First-principles data

PET-OMat-S (machine-learned potential) gives the (10-10) surface of Hf2AlB6 (P6/mmm) (13.9 Å film) a surface energy of 2.97 J/m². optB88-vdW gives GaCrMg14 (P-6m2, hexagonal) a density of states within about 0.4 eV of the Fermi level of 0.394 states/eV per atom, a spin polarisation near the Fermi level of -9.60 % and a largest spin moment on one atom of 4.039 μB.